- InAl2P2As [P3m1], (11-20) surface plane, film thickness 4.0 Å: LDA CBM depth below vacuum 3.80 eV
- SnGeSTe [Cm], (010) surface plane, film thickness 8.4 Å: HSE06@PBE CBM depth below vacuum 3.71 eV
- ScBiSb2Te6, 2D slab: HSE06 (remark: doubtful) CBM depth below vacuum 3.81 eV
- zirconium sulfide (ZrS2) [P21/c], (001) surface plane, film thickness 12.4 Å: PBEsol CBM depth below vacuum 4.46 eV
- cubic AlN [F-43m], (110) surface plane, film thickness 9.3 Å: r2SCAN CBM depth below vacuum 2.68 eV; vs measured: AlN (P63mc): electron affinity = 1.9 eV
- titanium tin selenide (TiSn2Se6), 2D slab: r2SCAN CBM depth below vacuum 5.81 eV
- bismuth telluride (Bi2Te3) [R-3m], 2D slab, layer count 1: PBEsol+D3(BJ) CBM depth below vacuum 4.19 eV; vs measured: Bi2Te3 (R-3m): electron affinity = 5.2 eV
- Ge, (001) surface plane, film thickness: 15.6 Å, termination: H: PBE+D3(BJ) CBM depth below vacuum 3.77 eV
- 2H-GaSb, (10-10) surface plane, film thickness 11.2 Å: PBE+D3(BJ) CBM depth below vacuum 4.01 eV; vs measured: GaSb (F-43m): electron affinity = 4.06 eV (approximate value)
- anticotunnite Na2S, (001) surface plane, film thickness 8.3 Å: HSE06@PBE CBM depth below vacuum 1.69 eV
- GaInAsSb [R3m], (11-20) surface plane, film thickness 6.5 Å: PBE CBM depth below vacuum 4.43 eV
- silver sulfide (Ag2S) [Cmcm], (100) surface plane, film thickness 4.6 Å: r2SCAN CBM depth below vacuum 3.31 eV; vs measured: Ag2S (P21/c): electron affinity = 3.66 eV
- 3C-SiC [F-43m], (110) surface plane, film thickness: 7.7 Å, termination: H: PBEsol CBM depth below vacuum 3.15 eV
- In2Ga3PAs4 [I-4m2], (100) surface, 6.1 Å film: PBEsol CBM depth below vacuum 4.76 eV
- MoW2S3Se3, sheet: r2SCAN (remark: doubtful) CBM depth below vacuum 4.21 eV
- Cs2SnBr2I4 [Imm2], (110) surface plane, film thickness 20.6 Å: PBE CBM depth below vacuum 5.12 eV
- AuInAsCl [Pmn21], (100) surface plane, film thickness 4.1 Å: PBE CBM depth below vacuum 4.59 eV
- platinum sulfide (PtS2) [P-3m1], 2D slab, layer count 1: LDA CBM depth below vacuum 4.51 eV
- ordered Ge0.25Si0.75 [P21/m], (010) surface plane, film thickness: 7.8 Å, termination: H: RPBE CBM depth below vacuum 3.10 eV
- HfSTe [P63mc], 2D slab, layer count 1: PBE+D3(BJ) CBM depth below vacuum 5.17 eV
- YB6 [Pm-3m], (111) surface, 4.7 Å film: PBE CBM depth below vacuum 4.41 eV
- sinoite (Si2N2O), (110) surface plane, film thickness 4.7 Å: PBE CBM depth below vacuum 3.47 eV
- wurtzite MgO, (10-10) surface plane, film thickness 5.7 Å: r2SCAN CBM depth below vacuum 2.27 eV; vs measured: MgO (Fm-3m): electron affinity = 0.85 eV
- Zn4SSeTe2 [Cm], (010) surface plane, film thickness 10.4 Å: r2SCAN CBM depth below vacuum 3.52 eV
- BiSbSeTe2 [R3m], sheet, 1 layer: HSE06@PBE (remark: doubtful) CBM depth below vacuum 4.20 eV
- ordered Hf0.5Zr0.5S2 [P21/m], (010) surface plane, film thickness 5.6 Å: PBE CBM depth below vacuum 4.24 eV
- Pb2SSe [P4/mmm], (110) surface, 12.0 Å film: HSE06@PBE CBM depth below vacuum 3.27 eV
- monoclinic ZrO2, (010) surface plane, film thickness 5.2 Å: HSE06 (remark: doubtful: the cell's symmetry or starting geometry may have kept it from a lower structure) CBM depth below vacuum 1.46 eV; vs measured: ZrO2 (phase not stated): electron affinity = 2.07 eV
- alpha-PbO2-type GeO2 [Pbcn], (100) surface plane, film thickness 6.5 Å: r2SCAN CBM depth below vacuum 6.23 eV
- W4S3O5, neutral vacancy on the O sublattice (V_O) (site 4 of 4) in a sheet, simulation box of 36 atoms: PBEsol (remark: doubtful) CBM depth below vacuum 4.26 eV
- indium gallium aluminum antimonide (InGaAlSb3) [Imm2], (100) surface plane, film thickness 8.9 Å: HSE06 CBM depth below vacuum 3.75 eV
- orthorhombic MgSiN2, (100) surface plane, film thickness 5.3 Å: PBEsol CBM depth below vacuum 2.49 eV